Ba2P7I (P21/m) was studied in r2SCAN+rVV10, where its density equals 3.87 g/cc, its E_compound − E_competing phases equals -34 meV atom⁻¹ and its cohesive energy per atom equals 3.95 eV/atom.

Within DFT (r2SCAN), Li2Cd3SiSb4 (I-42m) is found to have a density of 5.26 g/cc, an E_compound − E_competing phases of 54 meV atom⁻¹ and a cohesive energy per atom of 2.38 eV/atom.